{"formula": "3C-SiC", "sg": "F-43m", "case": "W on Si's site, neutral, 2 unpaired electrons", "xc": "PBEsol (partly with r2SCAN force constants) + T-matrix and Boltzmann transport", "remark": "the same calculation in r2SCAN missed its lab check; leaves out scattering by the defect's spin or reorientation; from a small supercell, whose images affect the defect strongly; the force constants are rough; sensitive to a small gap between the defect's levels", "defect density threshold for 10% suppression of κph at T = 300 K [per cm³]": 2.4e+18, "defect density threshold for 50% suppression of κph at T = 300 K [per cm³]": 4e+19}